monoclinic Ba3Fe10SnO20 [C2/m]
functional: r²SCAN+U shifted to the HSE06 gap
refractive index n at 24° from [100] (λ = 589 nm): 2.06
b-axis refractive index at 589 nm: 2.06
refractive index at 589 nm at 42° to the c axis: 2.09

tetragonal Ni2Pt3Zn [P4/mmm]
functional: r²SCAN with spin–orbit coupling
MAE density: -5.52 MJ/m³
magnetic anisotropy energy (MAE): -1.4 meV per magnetic atom
spin magnetization: 0.38 T

tetragonal La2Rh5Sb2 [P4/mmm]
functional: r2SCAN meta-GGA
real permittivity ε′ at 633 nm: -3.3
imaginary dielectric function ε2(633 nm): 18

SrPd(SeO3)2 [C2/c]
functional: r2SCAN meta-GGA
elastic constant C46: 11.8 GPa

CaCeCuSe3 [Cmcm]
functional: r²SCAN+rVV10 shifted to the HSE06 gap
long-wavelength refractive index: 2.46
high-frequency dielectric constant ε∞: 6.03
real refractive index (589 nm): 2.59
long-wavelength Δn: 0.056
optical anisotropy Δn (589 nm): 0.072
photon energy at which the direct absorption coefficient reaches 1 μm⁻¹: 3.36 eV

C14H28CuN2O12S2 [P-1]
functional: HSE06 hybrid DFT
theoretical VBM–CBM gap: 3.51 eV

monoclinic Li2YMnSe4 [P2/m]
functional: r2SCAN meta-GGA
ρλ along the worst axis: 79.5 ×10⁻¹⁶ Ω m²
transport spin polarization: 100 %

tetragonal Ba4SrIn [P4/mmm]
functional: r2SCAN meta-GGA
electric field gradient Vzz at Sr: -2.15 ×10²¹ V/m²
strontium electric field gradient (EFG) asymmetry parameter: 0.00
absolute value of the nuclear quadrupole coupling constant of strontium: 15.9 MHz
highest ν_NQR(Sr): 2.65 MHz
electric field gradient Vzz at In: -6.23 ×10²¹ V/m²
indium electric field gradient (EFG) asymmetry parameter: 0.00

Ag2AsS2 [Pc]
functional: HSE06 hybrid DFT
theoretical direct band gap: 1.38 eV
theoretical band-gap energy (incl. SOC): 1.35 eV

CeYH2Cl4 [P-6m2]
functional: r²SCAN+rVV10
total magnetic moment per atom: 0.00 Bohr magnetons per atom

rhombohedral BaAu6Ge [R-3m]
functional: r2SCAN meta-GGA
remark: metallic, and in good metals electrons carry most of the heat
Pugh's ratio B/G: 5.72
P-wave velocity VP: 2.90 km s⁻¹
transverse sound velocity: 1.09 km s⁻¹
average sound velocity: 1.24 km s⁻¹
TD: 130 K
minimum lattice thermal conductivity: 0.35 W/m-K

cubic MgZn4Bi [F-43m]
functional: r2SCAN meta-GGA
volume per atom: 18.3 Å3/atom